First-principles data

crystal  method  remark  electronic reaction energy [eV]  reaction free energy with each gas at 1 bar (200 °C) [eV]  reaction free energy with each gas at 1 bar (300 °C) [eV]  reaction free energy with each gas at 1 bar (400 °C) [eV]
the reaction NiCp2(g) + 5 N2H4(g) → Ni(s) + 10 HCN(g) + 10 H2(g)  rev-vdW-DF2  this method missed its lab check, putting depositions too far uphill  9.71  -2.52  -4.49  -6.48